Computed values

DFT-r2SCAN gives Y2CuPdO6 (P21/c) a volume of 11 Å³/atom.
r2SCAN+rVV10 predicts that C12H10CoN2O6 (C2/c) has a volume of 9 Å³/atom.
r2SCAN+rVV10 gives BaMn2Bi2 (I4/mmm) a volume of 29 Å³/atom.
DFT-r2SCAN gives LaHfCuAs3 (P21/m) a volume of 23 Å³/atom.
r2SCAN+U gives Cd2NiTeO6 (P21/c) a volume of 11 Å³/atom.
r2SCAN+rVV10 gives SrAg2RuCl8 (P-1) a volume of 24 Å³/atom.
r2SCAN+rVV10 predicts that C14H9ClF2O2S (P-1) has a volume of 11 Å³/atom.
DFT-r2SCAN gives Fr2ZnFe(CN)6 (Fm-3m) a volume of 17 Å³/atom.